Computed values

Calculations on substitutional As on the Cd site in ordered Mg0.75Cd0.25Te [P-43m] (ordered alloy) with HSE06 yield a zero-phonon line (ZPL) for hole capture at q = 0 of 1.61 eV, a structural relaxation energy after a defect of charge 0 captures a hole of 0.91 eV, a mean phonon energy Eph for capture of a hole by the 0 charge state of 17 meV, a lower bound to the Huang-Rhys S factor for hole capture at a centre in charge state 0 of 53.4, a classical hole capture barrier (q = 0) of 0.14 eV and a luminescence band maximum for radiative capture of a hole by the defect with charge 0 of 0.70 eV.
With HSE06, we obtain for substitutional Pd on the Mg site in magnesium oxide MgO (charge 0, spin 1, about Oh symmetry, nucleus: Pd with 6 O at 2.20 Å, part of the defect and with the most spin) (remark: transition-metal guests' couplings missed their lab check; the orbital term is left out, and may be large) an anisotropic hyperfine parameter b for ¹⁰⁵Pd (A∥ = a + 2b) of 0.00 MHz.